Simulation summary

crystal & space group & case & theory & remark & result \\
\hline
monoclinic InGaZnO4 & P2/m & complex of a Zn vacancy and a substitutional Mg impurity at the Zn site (V_Zn–Mg_Zn), an ordered alloy & r2SCAN & the host may rearrange around Mg_Zn–v_Zn(+1); a lower state of Mg_Zn–v_Zn(+1) may be missing & E(-2/+1) - E_VBM 0.22 eV \\
triclinic Ag6Mo10O33 & P-1 & O vacancy (V_O), site 2i at 0.11 0.67 0.02 & DD-RSH-CAM & further charges may be stable & E(0/+2) - E_VBM 2.91 eV; E_CBM - E(0/+2) 1.34 eV \\
orthorhombic BiMg2O2(PO4) & Pnma & Mg vacancy (V_Mg), site 4c at 0.41 0.25 0.8 & r2SCAN with HSE06 band edges & further charges may be stable & E(-2/-1) - E_VBM 1.87 eV; E_CBM - E(-2/-1) 3.21 eV \\
CaF2 & Fm-3m & Y on Ca's site next to Y on Ca's site & r2SCAN & the host may rearrange around Y_Ca–Y_Ca(0); the host may rearrange around Y_Ca–Y_Ca(-1) & E(-1/0) - E_VBM 7.49 eV \\
monoclinic CaGeSiO5 & C2/c & Si vacancy (V_Si) & r2SCAN with HSE06 band edges & - & E(-1/0) - E_VBM 2.33 eV; E_CBM - E(-1/0) 3.39 eV; E(-2/-1) - E_VBM 2.50 eV; E_CBM - E(-2/-1) 3.22 eV; E(-3/-2) - E_VBM 3.08 eV; E_CBM - E(-3/-2) 2.64 eV \\
La2O2(O2) & C2/m & interstitial H & HSE06 & - & E(-1/+1) - E_VBM 1.75 eV; E_CBM - E(-1/+1) 3.53 eV \\
SnGe3O8 & Immm & Ge on Sn's site & DD-RSH-CAM & - & E(+1/+2) - E_VBM 0.70 eV; E_CBM - E(+1/+2) 3.96 eV; E(0/+1) - E_VBM 1.04 eV; E_CBM - E(0/+1) 3.62 eV \\
monoclinic ZnGeAsP & Cc & Ge-on-Zn antisite (Ge_Zn) & HSE06 & further charges may be stable & E(+1/+2) - E_VBM 1.04 eV; E_CBM - E(+1/+2) 0.56 eV; E(0/+1) - E_VBM 1.25 eV; E_CBM - E(0/+1) 0.36 eV \\
marcasite-type FeSe2 & - & substitutional N impurity at the Se site (N_Se) & r2SCAN with HSE06 band edges & further charges may be stable & E(0/+1) - E_VBM 0.67 eV; E_CBM - E(0/+1) 0.92 eV; E(-1/0) - E_VBM 0.94 eV; E_CBM - E(-1/0) 0.65 eV \\
ε-Ag2V4O11 & C2/m & substitutional Mo impurity at the vanadium site (Mo_V), site 4i at 0.15 0 0.15 & DD-RSH-CAM & - & E(0/+1) - E_VBM 1.81 eV; E_CBM - E(0/+1) 1.01 eV \\
stibioclaudetite (SbAsO3) & - & Sb vacancy (V_Sb) & r2SCAN+rVV10 with HSE06 band edges & further charges may be stable & E(-1/+1) - E_VBM 1.84 eV; E_CBM - E(-1/+1) 2.65 eV; E(-3/-1) - E_VBM 2.22 eV; E_CBM - E(-3/-1) 2.28 eV \\
cubic ordered Ga0.25Al0.75As & P-43m & substitutional Mg impurity at the Al site (Mg_Al) & HSE06 & - & E(-1/0) - E_VBM 0.07 eV; E_CBM - E(-1/0) 1.82 eV \\